1. Heusler Co2MnGa (Fm-3m), dilute Nb impurity: r²SCAN (remark: it replaces Mn) enthalpy of solution at saturation -0.07 eV, misfit volume ΔV 6.8 Å³ per solute atom, magnetic moment of the solute atom -0.3 Bohr magnetons
2. orthorhombic Bi2Se2S (Pnma), F substitutional on S (F(S)), in the growth that favours it most: r2SCAN+rVV10 with HSE06 band edges defect formation energy E^f for a mid-gap Fermi level 0.11 eV
3. trigonal CaZn2As2 (P-3m1), La substitutional on Ca (La(Ca)), in the growth that favours it most: r2SCAN with HSE06 band edges defect formation energy E^f for a mid-gap Fermi level 0.28 eV
4. AgAu2 (Immm), dilute Te solute: r²SCAN (remark: it replaces Au; with a chemical potential of -0.04 eV for the replaced atom) ΔH_sol (elemental solute reference) 0.88 eV
5. D019 WIr3 (P63/mmc), neutral Ir vacancy, Ir-rich: r²SCAN defect formation energy without geometry optimisation 2.73 eV, total magnetic moment change ΔM 0.0 Bohr magnetons
6. BaHfSi3O9 (P-6c2), O vacancy, site 6k at 0.42 0.28 0.25: r2SCAN with HSE06 band edges zero-phonon line energy E_ZPL for capture of an electron by the defect with charge +2 3.52 eV, relaxation energy for electron capture in charge state +2 2.17 eV, mean energy of the phonons coupled to electron capture by a center of charge +2 42 meV, lower limit of the Huang-Rhys parameter for electron capture at q = +2 52.0, classical barrier for nonradiative electron capture in the +2 charge state 0.21 eV, emission peak energy for radiative electron capture in charge state +2 1.35 eV
7. tetragonal Ti6C2O (P42/mnm), dilute Sc substitutional on Ti (Sc(Ti)): r²SCAN (remark: with a chemical potential of -0.11 eV for the replaced atom) ΔH_sol (elemental solute reference) 0.39 eV
8. rhombohedral Mo6SbS8(11-20) surface (R-3), outermost layer half a plane of S, subsurface half a plane of S and Mo: r²SCAN direction-averaged surface stress (tensile positive) 0.0 N/m
9. Sr2ZnO3 (Pnma), interstitial O, in the growth that favours it most: r2SCAN with HSE06 band edges (remark: further charges may be stable) defect formation energy E^f for a mid-gap Fermi level 1.90 eV
10. ordered zinc-blende InGaAs2, migration of the Ni interstitial, neutral charge state: CCSD(T) embedded in RPA+ (remark: The program warned of gap_may_close; The region's orbitals weren't clearly set apart from the rest in both structures, so the two regions may not be alike) ΔEm for three-dimensional migration 0.62 eV
11. Ti5O2 (C2/c), (331) surface, ending in Ti5O2 over Ti5O2: r²SCAN workfunction 3.23 eV
12. CuHg2AlTe4 (Pmn21), Fe on Cu's site, in the growth that favours it most: r2SCAN+rVV10 with HSE06 band edges defect formation energy E^f for a mid-gap Fermi level 0.67 eV
13. Si2BAs (I-42d), (112) surface, ending in BAs over Si, from the bulk band edges: r²SCAN electron affinity (EA) 4.86 eV
14. CaGeO3 perovskite (Pnma), Al on Ge's site: r2SCAN with HSE06 band edges number of unpaired electrons in the +1 charge state 0.00, number of unpaired electrons in the 0 charge state 1, number of unpaired electrons in the -1 charge state 0.00
15. cubic GaAl3N4 (P-43m), missing Ga atom (v(Ga)): r2SCAN with HSE06 band edges number of unpaired electrons in the -2 charge state 1, number of unpaired electrons in the -3 charge state 0.00
16. rhombohedral YBiO3 (R3c), F substitutional on O (F(O)), in the growth that favours it most: r2SCAN with HSE06 band edges (remark: further charges may be stable) charge-state +1 formation energy (EF at the VB maximum) -1.88 eV, charge-state 0 formation energy (EF at the VB maximum) 1.32 eV
17. monoclinic Ti3Te4 (C2/m), neutral missing Ti atom (v(Ti)), site 2a at 0 0 0, Ti-rich: r2SCAN+rVV10 defect formation energy without geometry optimisation 1.21 eV, total magnetic moment change ΔM 2.9 Bohr magnetons
18. wurtz-stannite Ag2CdSiS4, Ag on the Cd site (Ag(Cd)), in the growth that favours it most: r2SCAN with HSE06 band edges (remark: further charges may be stable) defect formation energy E^f for a mid-gap Fermi level -0.27 eV
19. HfTaCr4 (F-43m), (110) surface, ending in half a plane of Cr over HfTaCr2: r²SCAN average surface energy of the two slab faces 3.36 J/m^2, directionally averaged mean tensile surface stress f 3.0 N/m
20. Nb2PdSe2S4 (C2/m), (40-1) surface, ending in S over S, Nb, Se and Pd: r2SCAN+rVV10 surface energy σ 0.34 J/m^2
21. tetragonal AgCuHgSiS4(001) surface (I-4), outermost layer Ag (out of AgCu), subsurface 2 S, from the bulk band edges: HSE06 ionization potential (IP) 5.46 eV
22. HfTaMn2 (P4/mmm), (101) surface, ending in half a plane of Ta over Mn: r²SCAN surface energy σ 2.23 J/m^2
23. rhombohedral CdGa4Sb4Se (R3m), missing Sb atom (v(Sb)), site 3a at 0 0 0.95: r2SCAN+rVV10 with HSE06 band edges (remark: further charges may be stable) (0/-1) charge transition level above the VBM 0.18 eV, (0/-1) charge transition level below the CBM 0.61 eV, (-1/-2) charge transition level above the VBM 0.79 eV, (-1/-2) charge transition level below the CBM 0.01 eV
24. orthorhombic MgZn2S3 (Imm2), missing Mg atom (v(Mg)): r2SCAN with HSE06 band edges zero-phonon line energy E_ZPL for capture of an electron by the defect with charge -1 2.01 eV, relaxation energy for electron capture in charge state -1 0.52 eV, mean energy of the phonons coupled to electron capture by a center of charge -1 28 meV, lower limit of the Huang-Rhys parameter for electron capture at q = -1 18.4, classical barrier for nonradiative electron capture in the -1 charge state 1.08 eV, emission peak energy for radiative electron capture in charge state -1 1.49 eV
25. rutile TiO2, migration of the Al interstitial, 3+ charge state: HSE06 Em along [0 0 1] 0.31 eV
26. rhombohedral Ca4MnF10(10-11) surface (R-3m), outermost layer F, subsurface F, Ca, F, Ca, F, F and Mn, from the bulk band edges: r2SCAN+U electron affinity (EA) 2.21 eV
27. baddeleyite-type NbON, missing Nb atom (v(Nb)): r2SCAN with HSE06 band edges (+3/+1) charge transition level above the VBM 1.30 eV, (+3/+1) charge transition level below the CBM 1.47 eV, (+1/-5) charge transition level above the VBM 1.91 eV, (+1/-5) charge transition level below the CBM 0.85 eV
28. α-AgGaO2 (R-3m), C on O's site, in equilibrium with the phases into which the crystal would decompose: r2SCAN with HSE06 band edges (remark: further charges may be stable) charge-state +4 formation energy (EF at the VB maximum) 6.29 eV, charge-state +3 formation energy (EF at the VB maximum) 6.64 eV, charge-state +2 formation energy (EF at the VB maximum) 7.28 eV, charge-state +1 formation energy (EF at the VB maximum) 7.88 eV, charge-state 0 formation energy (EF at the VB maximum) 8.67 eV, charge-state -1 formation energy (EF at the VB maximum) 10.32 eV
29. Tm2Ti2O7 (Fd-3m), interstitial H: r2SCAN with HSE06 band edges (remark: further charges may be stable; 4f levels left out) (+1/-1) charge transition level above the VBM 3.29 eV, (+1/-1) charge transition level below the CBM 1.12 eV
30. monoclinic KHfS2F (P21/m): r²SCAN formation energy per atom -2.40 eV atom⁻¹
31. InF (Pbcm): r2SCAN+rVV10 exfoliation energy per unit area 26.1 meV Å⁻², energy cost per atom of exfoliating a layer 83 meV atom⁻¹, ionization potential (IP) of the isolated layer 5.00 eV, monolayer electron affinity 3.09 eV
32. tetragonal CaGa2Se4 (I422), N substitutional on Se (N(Se)): r2SCAN+rVV10 with HSE06 band edges number of unpaired electrons in the +1 charge state 0.00, number of unpaired electrons in the 0 charge state 1, number of unpaired electrons in the -1 charge state 0.00